Simulation summary

r2SCAN+rVV10 with HSE06 band edges predicts that a P21/m MoTe2(001)/P63/mmc MoSe2(0001) stack (remark: this method failed a lab check: a barrier's change between two metals on one substrate) has an electron injection barrier of 0.781 eV and a hole injection barrier of 0.621 eV.
r2SCAN+rVV10 with HSE06 band edges predicts that CuAu(101) on MgO(001) (rock salt structure) has an electron injection barrier of 4.21 eV.
r2SCAN+rVV10 with HSE06 band edges gives Rh(001) in contact with bismite-type Bi2O3(010) an electron injection barrier of 1.44 eV.
r2SCAN+rVV10 with HSE06 band edges gives a P-6m2 WN(10-10)/P42/mnm SnO2(110) stack (remark: this method failed a lab check: a barrier's change between two metals on one substrate) an electron injection barrier of -0.252 eV and a hole injection barrier of 3.10 eV.
r2SCAN+rVV10 with HSE06 band edges predicts that a Pm-3m RuAl(100)/Cmce LaOS(201) stack (remark: this method failed a lab check: a barrier's change between two metals on one substrate) has an electron injection barrier of 0.901 eV and a hole injection barrier of 1.61 eV.
r2SCAN with HSE06 band edges predicts that ScAs on AlGaAs2(110) (remark: this method failed a lab check: a barrier's change between two contacts on one III–V crystal; this method failed a lab check: a barrier's change between two nitrides or other such compounds on Si or Ge) has an electron injection barrier of 1.14 eV and a hole injection barrier of 0.602 eV.
r2SCAN+rVV10 with HSE06 band edges predicts that a Fm-3m Al(111)/P3121 BaZnO2(0001) stack, lattice match 2 (remark: this method failed a lab check: a barrier's change between two metals on one substrate) has an electron injection barrier of 0.393 eV and a hole injection barrier of 3.59 eV.
r2SCAN with HSE06 band edges gives Cr/BeTe(110) (remark: this method failed a lab check: a barrier's change between two contacts on one III–V crystal; this method failed a lab check: a barrier's change between two nitrides or other such compounds on Si or Ge) an electron injection barrier of 1.10 eV and a hole injection barrier of 1.30 eV.
r2SCAN+rVV10 with HSE06 band edges gives I4/mcm Pt3Ge(211) on Immm Na2PtO2(011) (remark: this method failed a lab check: a barrier's change between two metals on one substrate) an electron injection barrier of 1.98 eV and a hole injection barrier of 1.21 eV.
r2SCAN+rVV10 with HSE06 band edges predicts that a Pm-3m HfIr3(100)/Fd-3m C(100) stack (remark: this method failed a lab check: a barrier's change between two metals on one substrate) has an electron injection barrier of 4.48 eV and a hole injection barrier of 0.825 eV.
r2SCAN+rVV10 with HSE06 band edges predicts that a Pnma NiGe(001)/P63/mmc MoSe2(0001) stack (remark: this method failed a lab check: a barrier's change between two metals on one substrate) has an electron injection barrier of 0.426 eV and a hole injection barrier of 0.975 eV.
r2SCAN with HSE06 band edges gives Hf/ZnTe(001) (remark: this method failed a lab check: a barrier's change between two contacts on one III–V crystal; this method failed a lab check: a barrier's change between two nitrides or other such compounds on Si or Ge) an electron injection barrier of 1.20 eV and a hole injection barrier of 0.760 eV.